Computed values

According to PBEsol+D3(BJ), Li$_2$PbS$_3$ [Imm2] (constrained to the Li$_2$SnS$_3$ lattice) has a computed minimum direct band gap of 1.030 eV.
At the M06-2X level, MgCd$_2$ZnTe$_4$ [R3m] shows a computed minimum direct band gap of 4.226 eV.
According to HSE06 hybrid DFT, BaCdBO3F [P-6] has a computed minimum direct band gap of 5.224 eV.
At the GFN1-xTB (tight binding) level, ZrSi$_4$C$_5$ [P3m1] shows a computed minimum direct band gap of 1.125 eV.
According to r2SCANh, ScAuS$_2$ [P3m1] has a computed minimum direct band gap of 2.224 eV.
According to evGW@r2SCAN, LiAlS2 [P63/mmc] has a computed minimum direct band gap of 4.300 eV.
According to DD-PBE0, SiAsH [P3m1] (on the lattice of SiPH) has a computed minimum direct band gap of 4.089 eV.
According to HSE06 hybrid DFT, Ge$_6$Se$_5$Te [C2/m] has a computed minimum direct band gap of 0.282 eV.
At the PBEsol0 level, KGaSi [P$\bar{6}$m2] shows a computed minimum direct band gap of 1.571 eV.
At the HSE06 hybrid DFT level, Mg$_2$SiO$_4$ (magnesium orthosilicate) [P$\bar{3}$m1] (-1.2% uniaxial strain parallel to [1$\bar{1}$00]) shows a computed minimum direct band gap of 6.702 eV. As measured, unstrained Mg2SiO4 (forsterite, Pnma) has a band gap of 8.4 eV (single crystal).
At the MS-PBEl level, KGa$_2$F$_7$ [Cmmm] shows a computed minimum direct band gap of 4.718 eV.
According to HSE06 hybrid DFT, CdHgTe$_2$ [R3m] has a computed minimum direct band gap of 0.548 eV.
According to r2SCAN meta-GGA, In$_3$Al$_2$P$_2$Sb$_3$ [R3m] (ε$_{biax}$ = +1.5% in the (0001) plane) (remark: doubtful: the gap is so narrow that the bands may be crossed or inverted) has a computed minimum direct band gap of 0.037 eV.
At the DFT-LDA level, Sc$_2$InAlN$_4$ [Cmmm] (ε$_{biax}$ = -1% in the (100) plane) shows a computed minimum direct band gap of 0.675 eV.
At the B3PW91 level, Al$_3$NP$_2$ [P3m1] (at p = 5 GPa) shows a computed minimum direct band gap of 1.448 eV.
According to r2SCAN meta-GGA, LuVO$_4$ (lutetium orthovanadate) [I4$_1$/a] (constrained to the ScVO$_4$ lattice) has a computed minimum direct band gap of 2.971 eV. Experimentally, unstrained LuVO4 (I41/amd) has a band gap of 3.8 eV (single crystal).
At the r2SCAN+rVV10 level, Au$_2$Tl$_2$I$_3$Br$_5$ [P1] (+3% (001) biaxial strain, out-of-plane dimension fixed) shows a computed minimum direct band gap of 0.860 eV.
According to GGA-PBEsol, W2SO5 [P4mm] (remark: doubtful: it relaxed to a cell whose proportions differ from the given one's by over 8%) has a computed minimum direct band gap of 0.568 eV.
According to HSE06 hybrid DFT, La$_2$CuAsS$_5$ [Ima2] (constrained to the La$_2$CuSbS$_5$ lattice) has a computed minimum direct band gap of 2.499 eV.
According to PBEsol+D3(BJ), α-PbO2-type GeO2 [Pbcn] (+1.5% shear strain between [010] and [100]) has a computed minimum direct band gap of 2.026 eV. Experimentally, unstrained GeO2 (rutile, P42/mnm) has a band gap of 4.68 eV.
At the HSE06 hybrid DFT level, PbO$_2$ (lead dioxide) [C2/m] shows a computed minimum direct band gap of 1.086 eV.
According to HSE06 hybrid DFT, Zn$_2$SnSiN$_4$ [I$\bar{4}$] (ε$_{biax}$ = +2% in the (001) plane) has a computed minimum direct band gap of 2.836 eV.
At the MVS level, CaHgO2 [R-3m] (+4.5% uniaxial strain along [11-20]) shows a computed minimum direct band gap of 3.321 eV.
At the GLLB-SC level, CdI2-type SiS2 [P-3m1] shows a computed minimum direct band gap of 3.175 eV.